SrMgC2O6 (space group R-3, no. 148) by r2SCAN+rVV10 => heat of formation -2.37 eV per atom
ZrCu (space group Cm) by r²SCAN => heat of formation -0.14 eV per atom
W2HfO8 (space group P2/c, no. 13) by HSE06 => heat of formation -2.48 eV per atom
Sc4TlSe3 (space group Cmmm, no. 65) by r²SCAN => heat of formation -1.42 eV per atom
ReW2Ti (space group F-43m, no. 216) by r²SCAN => heat of formation -0.24 eV per atom
Ra3In2P4O16 (space group P2_1/c, no. 14) by HSE06 => heat of formation -2.58 eV per atom
CdSiP2 (space group P-4m2) by r²SCAN => heat of formation -0.19 eV per atom; vs experiment: CdSiP2 (I-42d): formation enthalpy -108.8 kJ/mol
TaHfC2 (space group I4_1/amd, no. 141) by r²SCAN => heat of formation -0.92 eV per atom
CoBi6O12 (space group P-1, no. 2) by r²SCAN => heat of formation -1.12 eV per atom
K2Cd(N3)4 (space group C2/m) by r2SCAN+rVV10 => heat of formation 0.05 eV per atom
ScBiS3 (space group R3c, no. 161) by r2SCAN+rVV10 => heat of formation -1.29 eV per atom
Ga2Se2S (space group Imm2) by r2SCAN+rVV10 => heat of formation -0.73 eV per atom
K4IrO5 (space group C2) by r²SCAN => heat of formation -1.32 eV per atom
Ru3LuB2 (space group P6/mmm, no. 191) by r²SCAN => heat of formation -0.51 eV per atom
Cu2ZnSiSe3S (space group Cm) by r2SCAN+rVV10 => heat of formation -0.52 eV per atom
MnPb2TeO6 (space group Fm-3m, no. 225) by r2SCAN+U => heat of formation -1.48 eV per atom
Ba5As2O2 (space group Ima2, no. 46) by r2SCAN+rVV10 => heat of formation -2.01 eV per atom
Co3Pd (space group P63/mmc) by r²SCAN => heat of formation 0.02 eV per atom
VTiN2 (space group P4/mmm, no. 123) by r²SCAN => heat of formation -1.62 eV per atom
Pt2Na2As (space group C2/c, no. 15) by r²SCAN => heat of formation -0.56 eV per atom
Cs3KEu4Mo8O32 (space group F222) by r²SCAN => heat of formation -2.48 eV per atom
VMoAs2 (space group Pmc21) by r²SCAN => heat of formation -0.45 eV per atom
La4O4Se3 (space group Amm2, no. 38) by optB86b-vdW => heat of formation -2.99 eV per atom
Ga9Zn2Li3 (space group Immm, no. 71) by r²SCAN => heat of formation -0.16 eV per atom